compound, symmetry, system, theory, result
PdMg2, "I4/mmm, no. 139", in the Ti2Pd lattice, HSE06, electronic DOS in a window of about ±0.2 eV centered on the Fermi energy 0.265 states/eV per atom; mean Fermi velocity ⟨vF⟩ 9.840 10⁵ m/s
AlGaIn2P4, "P-4m2, no. 115", -, r²SCAN, Debye temperature from elastic constants 378.1 K
BaMgCu2, R3m, -, SevenNet-l3i5 (machine-learned potential), formation energy -0.07 eV atom⁻¹
orthorhombic chromium monoboride, -, [001]–[010] shear strain: +1.5%, HSE06, min. optical phonon freq. at Γ (imag. as negative) 280.3 cm⁻¹
SnCdS3, "R-3, no. 148", -, r2SCAN+SOC, conduction-band effective mass 0.11 m_0
Hf5BN4, "I4/m, no. 87", under an applied pressure of 3 GPa, PBEsol, cell volume per atom 11.7 A^3/atom
SrCu2O2, I41/amd, +1.6% uniaxial strain along [110], LDA, cell volume per atom 13.7 A^3/atom
Zn7Se3Te4, "R3m, no. 160", -, r²SCAN, hole conductivity effective mass (directional harmonic mean) 0.301 m_0